Calculated properties

When a-In-Ga-Zn-O (In:Ga:Zn = 2:1:1) containing an O_i defect (site mean) is calculated with DD-PBE0 + transition-state theory with r²SCAN prefactors (remark: a learned potential made the glass; not checked against measurements; it may sooner change its charge at most sites; a lower hop is often missed; leaves out hops that are too fast for the theory, which lowers the mean), the log10 of the lowest-barrier hop's rate per second (charge -2, the spare oxide ion moves on, at 400 °C) is 5.8.
We ran optB86b-vdW on r²SCAN geometries on Cr on Si's site in Ni2Si in Pnma (rich limits set by the pure elements or spontaneous vacancies, ignoring other compounds) (remark: not checked against measurements) and found that its solution energy (Ni-rich, Cr from bulk Cr) is 0.52 eV and its solution energy (Si-rich, Cr from bulk Cr) is 2.13 eV.
When SiCl4 adsorbed on Ru/Si-terminated CsCl-type RuSi(110) precovered with 16.5 Ru per nm² (0.97 nm² cell) is calculated with optB88-vdW//rev-vdW-DF2 (remark: the same calculation in rev-vdW-DF2 missed its lab check on clean surfaces; the program warned about an electronic state), the adsorption energy (negative if bound) is -0.75 eV.
When the band of the antisymmetric C-H stretch of CH3 bonded to O (2 modes per cell) at the reacting site after the step O-H* + SiMe3(OMe) → O-SiMe2(OMe)* + CH4 on amorphous SiO2 with 4.1 OH per nm² (1.5 nm² cell) is calculated with r²SCAN+rVV10 (remark: not checked against measurements; one small patch, and a learned potential made the glass; the product may have lower forms), the infrared intensity (per cell, field normal to the surface) is 8.1 km/mol.
When Pca2₁ ZrO<sub>2</sub> with 3.12% Sc on cation sites and 1.56% Cl on anion sites (stress-free, one Zr<sub>31</sub>ScO<sub>63</sub>Cl SQS, homogeneous ferroelectric reversal along the tetragonal-mediated path) is calculated with HSE06 on r²SCAN+rVV10 geometries (remark: not checked against measurements), the switching barrier is 51.1 meV per formula unit.
When Si-site La near the boundary between SiO<sub>2</sub> and polar-face 4H-SiC (3.0 Å into the amorphous SiO2 from interface 2, the C face, (000-1), of 4H-SiC against SiO2, at a site bonded to 1 C + 3 O, Fermi level at the VBM of 4H-SiC, against double hcp La and Si) is calculated with HSE06 (remark: one site in one model; includes a wider rearrangement of the stack; a hybrid's energy for a metal is a doubtful reference; not checked against measurements), the formation energy (charge -1) is 3.55 eV.
When Cl on N's site beside a vacancy of N in free-standing monolayer h-BN is calculated with rev-vdW-DF2 (remark: a lower bound, as the guest's own compounds aren't counted; not checked against measurements), the formation energy when neutral (B-rich, with Cl from Cl2 gas) is 5.05 eV and the formation energy when neutral (N-rich, with Cl from Cl2 gas) is 10.15 eV.
When the reaction Ti(C6H6)2* → Ti(cyclo[CCHCHCHCHCH])(C6H6)* + H* on Si/Ti-terminated Ti5Si3(0001) is calculated with rev-vdW-DF2 (remark: the program warned about an electronic state), the C-H distance in the transition state (breaking bond) is 1.43 Å, the magnitude of the transition state's imaginary frequency (rigid slab) is 814 cm-1, the net Bader charge on the adsorbate in the transition state is -1.07 e and the zero-point correction to the forward barrier is -0.17 eV.
When HF dissociation (HF* → F* + H*) on Al<sub>3</sub>Ta(110), Al terminated, at a F precoverage of 17.2 per nm² (surface cell area 1.4 nm²) is calculated with rev-vdW-DF2 (remark: the layer has a lower arrangement that the search missed; the surface itself rearranges; counts from the reactant's rearranged layer; the top may be too high, as its layer is in a higher form than the reactant's; may include a further rebuilding of the surface; the layer is metastable), the F-H distance in the transition state (breaking bond) is 1.06 Å, the magnitude of the transition state's imaginary frequency (rigid slab) is 121 cm-1 and the zero-point correction to the forward barrier is -0.10 eV.
We ran DLPNO-CCSD(T)/CBS//B3LYP-D4 plus ωB97M-V/SMD solvation on acid hydrolysis of the Ti–N bond by aqueous H<sub>3</sub>O⁺ in the TiF<sub>3</sub>-NH<sub>2</sub> cluster model of an oxidized titanium nitride surface (3 additional explicit water molecules, 1 M etchant, hydrolysis) (remark: this method missed its lab check; the metal has fewer neighbors than in many solids, so may react far more easily than its film; the metal may hold too few waters; ωB97M-V's barriers on metals are below measured ones) and found that its Gibbs energy barrier at 25 °C (largest rise from the reactants or any minimum reached first) is 64.0 kJ/mol and its log10 of the Eyring rate per bond in s⁻¹ (25 °C, 1 mol/L of etchant) is 1.6.
When the recoil ejection of NH3 from the surface of GaN(0001) with 3/4 ML NH<sub>2</sub> and 1/4 ML NH<sub>3</sub> on the Ga top layer (individual trajectory after a 2.521 eV surface-normal kick toward the vacuum on NH<sub>3</sub> as a whole, linked to the slab by 1 N–Ga bond, its N located 0.55 Å below the uppermost atom, 1.05 nm² cell at 0 K) is calculated with r²SCAN molecular dynamics (remark: may be off, as the trajectory didn't conserve energy well), the rise of the NH3 (at 10.3 fs) is 0.52 Å, the rise of the NH3 (at 23.8 fs) is 1.04 Å, the rise of the NH3 (at 40.3 fs) is 1.54 Å, the rise of the NH3 (at 59.8 fs) is 2.02 Å, the rise of the NH3 (at 82.3 fs) is 2.51 Å and the rise of the NH3 (at 107.8 fs) is 3.01 Å.
When Pca2₁ ZrO<sub>2</sub> with Si on 3.12% and Ce on 3.12% of the cation sites (zero external stress, one Zr<sub>30</sub>SiCeO<sub>64</sub> SQS supercell, one domain, index 1 for the long axis and 3 for the polar axis, pointing along P relative to fluorite) is calculated with PBEsol (remark: not checked against measurements), the elastic constant C44 is 73 GPa, the elastic constant C55 is 69 GPa and the elastic constant C66 is 103 GPa.